Calculated properties

We ran PBEsol+DMFT on tetragonal Ru₂Co₁₁NiZn₂ (#139) (biaxial ε∥ = -2%, (001) plane) and found that its largest screened d-shell local moment in the paramagnetic phase is 0.671 μ_B, its largest equal-time local magnetic moment of any d shell is 1.535 μ_B and its mass enhancement factor is 1.848. When tetragonal V₂Fe₂PtNi₃ (#107) is calculated with PBEsol+DMFT, the largest screened d-shell local moment in the paramagnetic phase is 2.193 μ_B and the largest equal-time local magnetic moment of any d shell is 2.560 μ_B. When MgVCo4Ga2 (P4/mmm) is calculated with PBEsol+DMFT, the largest screened d-shell local moment in the paramagnetic phase is 0.287 μ_B, the largest equal-time local magnetic moment of any d shell is 1.771 μ_B and the mass enhancement factor is 1.573. When tetragonal Ni₄S (#114) is calculated with PBEsol+DMFT, the largest screened d-shell local moment in the paramagnetic phase is 0.113 μ_B, the largest equal-time local magnetic moment of any d shell is 0.986 μ_B and the mass enhancement factor is 1.577. We ran PBEsol+DMFT on trigonal VSnGe (#151) and found that its largest screened d-shell local moment in the paramagnetic phase is 0.478 μ_B, its largest equal-time local magnetic moment of any d shell is 2.020 μ_B and its mass enhancement factor is 1.440. When Sr2VO4 (I4/mmm) (on the lattice of Sr2SiO4) is calculated with PBEsol+DMFT, the largest screened d-shell local moment in the paramagnetic phase is 0.613 μ_B, the largest equal-time local magnetic moment of any d shell is 1.568 μ_B and the mass enhancement factor is 1.982. We ran PBEsol+DMFT on tetragonal MnPt₇ (#139) and found that its largest screened d-shell local moment in the paramagnetic phase is 4.035 μ_B and its largest equal-time local magnetic moment of any d shell is 4.131 μ_B. We ran PBEsol+DMFT on Ni3In2Se2 (R-3m) (+2% biaxial strain in the (0001) plane) and found that its largest screened d-shell local moment in the paramagnetic phase is 0.082 μ_B, its largest equal-time local magnetic moment of any d shell is 0.983 μ_B and its mass enhancement factor is 1.317. We ran PBEsol+DMFT on Fe2O3 (Ia-3) and found that its largest screened d-shell local moment in the paramagnetic phase is 4.726 μ_B and its largest equal-time local magnetic moment of any d shell is 4.751 μ_B. We ran PBEsol+DMFT on Co3Se2 (Cmcm) and found that its largest screened d-shell local moment in the paramagnetic phase is 0.403 μ_B, its largest equal-time local magnetic moment of any d shell is 1.475 μ_B and its mass enhancement factor is 1.735. We ran PBEsol+DMFT on Zr4Fe7Ge6 (Im-3m) (+4.5% biaxial strain in the (001) plane) and found that its largest screened d-shell local moment in the paramagnetic phase is 1.388 μ_B, its largest equal-time local magnetic moment of any d shell is 2.150 μ_B and its mass enhancement factor is 2.915. When tetragonal Sr₂Ni₂GeSi (#99) is calculated with PBEsol+DMFT, the largest screened d-shell local moment in the paramagnetic phase is 0.061 μ_B, the largest equal-time local magnetic moment of any d shell is 0.981 μ_B and the mass enhancement factor is 1.131.